First-principles data

Compound  Space group  Functional  Result
PdRu₃Y₂  R3̄m  r²SCAN  NN Ru–Ru separation 2.61 Å; first-neighbor distance r(Ru–Pd) 2.73 Å; first-neighbor distance r(Y–Ru) 3.08 Å
F₈Na₆Ni  Fm3̄m  r²SCAN+U  first-neighbor distance r(Ni–F) 2.02 Å; first-neighbor distance r(Na–F) 2.29 Å
CrMgMn₃O₈  Cm  r²SCAN+U  first-neighbor distance r(Mn–O) 1.86 Å; first-neighbor distance r(Mg–O) 1.96 Å; first-neighbor distance r(Cr–O) 1.97 Å
CaLaSn₂  Amm2  r²SCAN  NN Sn–Sn separation 2.98 Å; first-neighbor distance r(La–Sn) 3.28 Å; first-neighbor distance r(Ca–Sn) 3.31 Å
Ca₂Pd₇Pt₂Sr  R3̄m  r²SCAN  NN Pd–Pd separation 2.68 Å; first-neighbor distance r(Pd–Pt) 2.69 Å; first-neighbor distance r(Ca–Pd) 3.09 Å; first-neighbor distance r(Sr–Pt) 3.14 Å
Hf₅Mg  P6̄2m  r²SCAN  first-neighbor distance r(Mg–Hf) 3.12 Å; NN Hf–Hf separation 3.13 Å
H₆IrK₂  Fm3̄m  r²SCAN  first-neighbor distance r(Ir–H) 1.68 Å; first-neighbor distance r(K–H) 2.92 Å
Er₃Fe₂Ge₃  Cmcm  r²SCAN  first-neighbor distance r(Fe–Ge) 2.41 Å; first-neighbor distance r(Er–Ge) 2.88 Å
Sc2HfRh5Si2  P4/mbm  r²SCAN  first-neighbor distance r(Rh–Si) 2.38 Å; first-neighbor distance r(Sc–Si) 2.71 Å; first-neighbor distance r(Hf–Rh) 2.75 Å
Cl₄FeSn  P2₁/c  r²SCAN+U+rVV10  first-neighbor distance r(Fe–Cl) 2.38 Å; first-neighbor distance r(Sn–Cl) 2.63 Å
AlCu₂MgSe₄  I4̄2m  r²SCAN  first-neighbor distance r(Al–Se) 2.40 Å; first-neighbor distance r(Cu–Se) 2.41 Å; first-neighbor distance r(Mg–Se) 2.56 Å
Fe₂MnO₂₄P₆Sb₂  R3̄  r²SCAN+U  first-neighbor distance r(P–O) 1.50 Å; first-neighbor distance r(Fe–O) 1.94 Å; first-neighbor distance r(Sb–O) 1.95 Å; first-neighbor distance r(Mn–O) 2.31 Å
AuCu₂Sn  Ama2  r²SCAN  NN Cu–Cu separation 2.55 Å; first-neighbor distance r(Cu–Sn) 2.67 Å; first-neighbor distance r(Cu–Au) 2.69 Å
AcN₄PZn₂  I4̄2m  r²SCAN  first-neighbor distance r(P–N) 1.66 Å; first-neighbor distance r(Zn–N) 2.11 Å; first-neighbor distance r(Ac–N) 2.58 Å
Y4Ni3Au  Pmm2  r²SCAN  NN Ni–Ni separation 2.58 Å; first-neighbor distance r(Ni–Au) 2.70 Å; first-neighbor distance r(Y–Ni) 2.77 Å
Sc2PtAu6  C2/m  r²SCAN  first-neighbor distance r(Sc–Pt) 2.77 Å; NN Au–Au separation 2.78 Å
Al₃Pd₄Si  R3  r²SCAN  first-neighbor distance r(Pd–Si) 2.47 Å; first-neighbor distance r(Pd–Al) 2.57 Å
Br₆HfInTl  P3̄1c  r²SCAN+rVV10  first-neighbor distance r(Hf–Br) 2.61 Å; first-neighbor distance r(In–Br) 3.22 Å; first-neighbor distance r(Tl–Br) 3.27 Å
Ag₄BaGe  Cmcm  r²SCAN  first-neighbor distance r(Ag–Ge) 2.59 Å; first-neighbor distance r(Ba–Ag) 3.25 Å
C₁₅H₈OCl₄  P1  r²SCAN+rVV10  first-neighbor distance r(C–H) 1.08 Å; first-neighbor distance r(C–O) 1.23 Å; NN C–C separation 1.35 Å; first-neighbor distance r(C–Cl) 1.72 Å
C₁₅H₁₉NO₂  P1̄  r²SCAN+rVV10  first-neighbor distance r(C–H) 1.08 Å; first-neighbor distance r(C–O) 1.23 Å; first-neighbor distance r(C–N) 1.36 Å
C₁₈H₂₂MgO₁₄  P1̄  r²SCAN+rVV10  first-neighbor distance r(H–O) 0.97 Å; first-neighbor distance r(H–C) 1.08 Å; first-neighbor distance r(C–O) 1.24 Å; NN C–C separation 1.38 Å; first-neighbor distance r(Mg–O) 2.04 Å
AsBiSc₂Zr₂  I4mm  r²SCAN  first-neighbor distance r(Sc–As) 2.79 Å; NN Zr–Zr separation 2.90 Å; first-neighbor distance r(Sc–Bi) 2.96 Å
Sr2Ru2BP2  C2/m  r²SCAN  first-neighbor distance r(Ru–B) 1.95 Å; first-neighbor distance r(Ru–P) 2.33 Å; first-neighbor distance r(Sr–B) 2.87 Å
F₆K₂Pt  P3̄m1  r²SCAN  first-neighbor distance r(Pt–F) 1.95 Å; first-neighbor distance r(K–F) 2.80 Å
Bi₁₂Ir₄Sr  Im3̄  r²SCAN+rVV10  first-neighbor distance r(Ir–Bi) 2.74 Å; first-neighbor distance r(Sr–Bi) 3.63 Å
AgLa₂O₂  I4/mmm  r²SCAN  first-neighbor distance r(La–O) 2.38 Å; first-neighbor distance r(Ag–La) 3.56 Å
AlMoW₂  P4₂/mmc  r²SCAN  NN Mo–Mo separation 2.46 Å; NN W–W separation 2.49 Å; first-neighbor distance r(W–Al) 2.76 Å
Au₄Si  Im3̄m  r²SCAN  first-neighbor distance r(Au–Si) 2.50 Å
PdPt₃Te₈  C2/m  r²SCAN+rVV10  first-neighbor distance r(Pt–Te) 2.69 Å; first-neighbor distance r(Pd–Te) 2.70 Å
Sr3CaMn2FeO10  I4mm  r²SCAN+U  first-neighbor distance r(Mn–O) 1.86 Å; first-neighbor distance r(Fe–O) 1.90 Å; first-neighbor distance r(Sr–O) 2.38 Å; first-neighbor distance r(Ca–O) 2.42 Å
AgLiO  I4/mmm  r²SCAN  first-neighbor distance r(Li–O) 1.92 Å; first-neighbor distance r(Ag–O) 2.09 Å